EtOH adsorbed on GaN(0001), with NH2 on three in four of the top Ga atoms and NH3 on the rest, coverage 0.95 per nm², intact | r2SCAN+rVV10 (remark: the slab has an unscreened polarization field) | net QTAIM charge of the adsorbate -0.05 e | adsorbate-induced shift of the vacuum level 0.18 eV
4H-SiC, Fe atom occupying a C lattice site, on the 2a site with 4 Si neighbours at a mean 1.89 Å | DD-RSH-CAM (remark: this method missed its lab check on levels) | free-to-bound emission linewidth at 300 K (electron capture in charge state +2) 0.42 eV
CH₃CHOH adsorbed on Mo(110) with an F precoverage of 10.7 nm⁻², 1.12 nm² cell | rev-vdW-DF2 (remark: the layer rearranges into a higher form than its reference, and a lower one may exist; the layer has a lower arrangement that the search missed) | minimum bond length from adsorbed-species carbon to surface molybdenum 2.25 angstrom | minimum bond length from adsorbed-species hydrogen to surface molybdenum 2.17 angstrom | minimum bond length from adsorbed-species oxygen to surface molybdenum 2.24 angstrom | maximum C-H bond length within the adsorbate 1.13 angstrom | d(C–C) in the adsorbate 1.52 angstrom | r(C–O) within the adsorbate 1.49 angstrom
nitrogen substituting for oxygen in amorphous indium gallium zinc oxide (In:Ga:Zn = 1:1:4), Fermi level at the conduction band minimum, against ½N2 and ½O2 | DFT (r2SCAN) (remark: a learned potential made the glass; not checked against measurements, and a related check on crystals missed) | SD of E_form over sites (charge state +1) 0.27 eV | SD of E_form over sites (charge state -1) 0.30 eV
monoclinic (P21/c) Hf0.5Zr0.5O2 with Ti on 6.25% of the cation sites, clamped to the polar phase's (111) plane at -2% biaxial strain, in its own lowest orientation, one quasi-random Hf15Zr15Ti2O64 cell | r2SCAN+rVV10 (remark: the monoclinic phase is strongly distorted) | volume/cation 34.22 Å^3 | mean in-plane stress (tensile positive) -3.3 GPa
isolated neutral Tc–W diatomic system, lowest electronic state found, spin-unrestricted | scalar-relativistic MP2 (remark: unlike r2SCAN's) | net unpaired electron count at an internuclear distance of 2 Å 5
gas-phase reaction Si(tBu)F3 → SiF3 + tBu | ωB97M-V//PBE0-D3(BJ) | BDE at 298 K 389.5 kJ/mol | reaction Gibbs free energy at 298 K and 1 bar 329 kJ/mol | reaction Gibbs free energy at 500 K and 1 bar 287 kJ/mol | reaction Gibbs free energy at 700 K and 1 bar 247 kJ/mol
pristine W(110), reaction phenol → C6H5O* + H* (by C-H scission), 1.13 nm² cell | RPBE//r2SCAN+rVV10 (remark: r2SCAN+rVV10 missed its lab check on barriers) | activation energy from the adsorbed state 0.92 eV | ΔE_TS (vs. separated reactants) 0.04 eV
O vacancy in the vicinity of the a-InGa₃Zn₂O₈/a-HfO₂ interface, 1.4 Å into the amorphous InGa3Zn2O8 from interface 1, at a site bonded to 2 Ga + 1 Hf | TASK (remark: one site in one model; includes a wider rearrangement of the stack; not converged with the cell's size; a lower structure may be missing; the same calculation in HSE06 missed its lab check) | Hubbard U of the defect level, U_eff, with q = +1 as the middle charge state -1.86 eV
InGaZnO₄ (P2/m), W atom occupying an In lattice site, with its cations ordered, in its lowest form at each charge | DFT (r2SCAN) (remark: a doubtful state; not checked against measurements) | ΔV_rel (q = +3, E_F = E_V) 9.9 Å^3 | V_rel (q = +3, E_F = CBM) 19.4 Å^3 | gradient of formation energy against tensile biaxial strain, (001) plane, charge +3, p-type limit (E_F at VBM) 235 meV/% | ∂E_form/∂ε for [100] uniaxial loading with free lateral relaxation, tensile strain positive, charge +3, Fermi energy at the VBM 4 meV/%
isolated neutral H–Ge diatomic system, lowest electronic state found, relative to the separate atoms | scalar-relativistic MP2 (remark: not checked against measurements) | interaction energy at a separation of 0.05 Å 6268.5 eV | interaction energy at a separation of 0.07 Å 3936.2 eV | interaction energy at a separation of 0.1 Å 2314.2 eV | interaction energy at a separation of 0.125 Å 1620.9 eV | interaction energy at a separation of 0.15 Å 1186.9 eV | interaction energy at a separation of 0.2 Å 685.2 eV
one Fe atom on free-standing graphene with a six-atom hole (one ring) whose 6 rim atoms are replaced by N, where it lands | r2SCAN+rVV10 | net Bader charge of Fe 1.18 e | nearest-neighbour Fe–N distance 2.06 angstrom